HSE06 predicts that K$_2$HgSiTe$_4$ [#121] has a net moment of 0.00 μB per atom. r²SCANh gives NdCrOS [#166] (remark: 4f moments left out) a net moment of 0.00 μB per atom. r2SCAN predicts that CsFeZnAs$_2$ [#129] has a net moment of 0.00 μB per atom. r²SCAN+rVV10 gives Al$_5$S$_2$Cl [#156] a net moment of 0.00 μB per atom. r²SCAN+U gives NiMnOF$_2$ [#2] a net moment of 0.60 μB per atom. HSE06 gives TlLuS$_2$ [#164] a net moment of 0.00 μB per atom. HSEsol gives Rb$_3$BiSe$_3$ [#198] a net moment of 0.00 μB per atom. r²SCAN+rVV10 gives stannite copper manganese tin selenide a net moment of 0.00 μB per atom. r²SCAN+rVV10 gives Nb$_3$TeBr$_4$Cl$_3$ [#156] a net moment of 0.00 μB per atom. r2SCAN gives ScPt2Si2 [Pbcm] a net moment of 0.00 μB per atom. r²SCAN+rVV10 gives K$_2$AgFeI$_6$ [#14] a net moment of 0.00 μB per atom. r²SCAN+U predicts that pyrochlore Mn$_2$Sc$_2$O$_7$ has a net moment of 0.55 μB per atom.